DFT results

abstraction WF6(g) + SiH3(g) → WF5(g) + SiH3F(g) by transition-state theory with Eckart tunneling on ωB97M-V//ωB97X-D3(BJ) (remark: not checked against measurements; strong spin-orbit coupling is left out) => log10 of the per-collision reaction probability at 100 °C in the high-pressure limit -7.5, log10 of the per-collision reaction probability at 200 °C in the high-pressure limit -6.6, log10 of the per-collision reaction probability at 300 °C in the high-pressure limit -6.0, log10 of the per-collision reaction probability at 400 °C in the high-pressure limit -5.6
water-solvated GeH(SiH3)(OH)-H, unreacted, with the bond to be attacked shown as a dash by ωB97M-V/SMD//B3LYP-D4 => Ge–H(leaving group) Wiberg bond index 0.93, q_IAO(central Ge) 0.67 e, leaving H atom charge (IAO) -0.11 e, highest occupied molecular orbital (HOMO) energy -10.157 eV, LUMO energy (may be a diffuse state) 1.017 eV
β-Ga2O3 [C2/m], C on O's site next to interstitial H, charge +1, on the O site with 3 Ga at 1.84 to 1.94 Å, atom: O with 1 H at 1.05 Å, 3 Ga at 1.91 to 2.13 Å and 1 O at 2.48 Å, 1.0 Å from the defect by r²SCAN ΔSCF (remark: such values missed their lab check) => O 1s BE shift referenced to the same crystallographic site in the pristine host 1.82 eV, O 1s core-level binding energy shift relative to the average over O sites in the perfect crystal 1.94 eV, initial-state contribution to the O 1s core-level shift relative to the same site in the perfect crystal 1.68 eV, screening contribution to the O 1s binding-energy shift with respect to the corresponding site in the pristine crystal 0.14 eV
alpha-quartz SiO2 [P3221], interstitial Ag, charge +1, atom: Ag with 6 O at 2.23 to 2.61 Å, part of the defect by r2SCAN => ground-state q_Bader(Ag) 0.69 e
amorphous In-Ga-Zn-O (In:Ga:Zn = 2:1:1), O atom (bonded to 1 In and 3 Zn; 3.19 Å from the defect) at an O vacancy (charge +2; the missing O was bonded to 1 In, 1 Ga and 2 Zn; nearest metals Zn at 1.9 Å, Ga at 2.0 Å, In at 2.0 Å, Zn at 2.7 Å and Zn at 3.7 Å) by HSE06 on r²SCAN geometries (remark: such values missed their lab check; a learned potential made the glass; includes a lasting rearrangement of the glass) => C_Q(¹⁷O) 1.48 MHz
scission of surface-bound CCHCHCCCH2CH2CO into surface-bound CH2CH2CCCHCHC and CO on Ir(211) by RPBE//rev-vdW-DF2 (remark: not checked against measurements) => energy of reaction with all species adsorbed separately -0.37 eV
bare Mo(110), reaction Si(NCO)4 → Si(NCO)3* + NCO*, 1.12 nm² cell by optB88-vdW//r²SCAN+rVV10 (remark: r2SCAN+rVV10 missed its lab check on barriers) => ΔE‡ (from the adsorbed state) 0.98 eV, ΔE‡ relative to the separated reactants -3.44 eV
gas-phase dissociative electron attachment e⁻ + TeMe(vinyl) → Te(vinyl) + CH3⁻ by ωB97M-V//ωB97X-D3(BJ) (remark: not checked against measurements) => 0 K thermochemical limit for the reaction 2.14 eV
W (wolfram) [No. 229], freestanding (110) thin film (t = 0.67 nm), 3 atomic layers thick, top surface covered by an ordered oxygen overlayer at 7 atoms nm⁻², T = 300 K, current ∥ [001] by RPBE on rescaled r²SCAN geometries (remark: not checked against measurements) => ballistic conductance divided by width (G_b/W) 7.91 G₀/nm, ballistic electrical conductance divided by cross-section area 0.904 ×10¹⁵ S/m², ballistic G/A as a fraction of the bulk value 1.00, ratio of electrical conductivity to that of the bulk for a common constant relaxation time 0.621, ballistic conductance relative to the clean film along the same crystal direction 0.691
single oxygen vacancy co-decorated with H and F near the amorphous Al2O3/amorphous InGaZnO4 heterointerface, in the amorphous InGaZnO4, 0.7 Å away from interface 2 by HSE06 (remark: one site in one model; one charge is only metastable; the glass itself may hold the carrier; an unsure charge correction; this method missed its lab check) => +2/0 trap level above the valence band edge of amorphous InGaZnO4 3.54 eV
regular Si–Si bond near the Si(001)/SiO2 interface, 1.6 Å on the Si side of interface 2, site with 1 O and 3 Si bonded neighbours by TASK (remark: one site in one model; shallow levels aren't counted) => equilibrium charge state for any Fermi level position in the Si gap 0.00 e
Br-covered Ag(100) at a coverage of 3.0 Br atoms/nm², starting from the clean surface, 1.33 nm² slab cell by r²SCAN+rVV10 (remark: from a provisional projection) => avg. ICOHP (Ag–Ag back bonds, intact), before modification, surface Ag binding 1 added Br -0.65 eV, avg. ICOHP (Ag–Ag back bonds, intact), after modification, surface Ag bound to 1 added Br -0.63 eV
coherently strained V film on bare TiN(100) by RPBE (remark: the same calculation in r2SCAN+rVV10 missed its lab check on wetting) => energy per atom to add ML 1, referenced to strain-free bulk metal (negative if wetting) 1.13 eV, energy cost per atom of growing monolayer 2 from strain-free bulk metal -0.38 eV, energy cost per atom of growing monolayer 3 from strain-free bulk metal -0.22 eV, Δγ = (E_ML/sub − E_sub − N E_bulk)/A 2.03 J/m^2, adsorption energy per atom of the first monolayer, free-atom reference (positive = exothermic) 3.70 eV
H adsorbed on Mo/Si-terminated A15 Mo3Si(100) (one atom per surface cell), periodic surface cell of 95 Å² by r2SCAN (remark: not checked against measurements) => share of surface-reflected electrons that conserve k∥ 0.81, interband reflection probability of electrons 0.42
the product complex of the gas-phase ligand exchange NbF5 + AlH(CH3)2 → NbHF4 + Al(CH3)2F, singlet by ωB97X-D3(BJ) => Al-F internuclear distance for the bond formed in going from reactants to products 1.83 angstrom, Al-F MBO (bond formed on reaction) 0.54
sinoite (disilicon dinitride oxide), O-site P (P_O) by r²SCAN with HSE06 band edges (remark: this method missed its lab check on levels) => ZPL position for electron capture by a center of charge 0 3.55 eV, relaxation energy for electron capture in charge state 0 0.98 eV, mean energy of the phonons coupled to electron capture by a center of charge 0 72 meV, HR factor S, lower limit (e⁻ capture, charge state 0) 13.5, classical NMP barrier (e⁻ capture, initial charge state 0) 1.70 eV, 300 K emission peak width (FWHM) for capture of a CBM electron by the 0 charge state 0.66 eV